[r2SCAN+rVV10] alpha-AlF3(11-20), top Al atom (originally bonded to 5 F) carrying 3 Br (the surface has 3 F fewer), 1.39 nm² cell (remark: a state may be metastable): Al Bader charge = 2.54 e, total Bader charge of the ligands = -2.28 e, displacement of the Al atom away from the surface = 0.03 Å, shortest surface bond of the Al atom = 1.79 Å, residual coordination number of the Al atom to the surface = 3